Simulation summary

| compound | space group | method | elastic constant C44 [GPa] | Poisson's ratio (Hill average) | longitudinal speed of sound in a polycrystal [km/s] | transverse speed of sound in a polycrystal [km/s] | elastic Debye temperature [K] |
|---|---|---|---|---|---|---|---|
| tetragonal CrCuV2 | P4/mmm | PET-OMat-S (machine-learned potential) | 97.58 | 0.340 | 6.263 | 3.083 | 443.2 |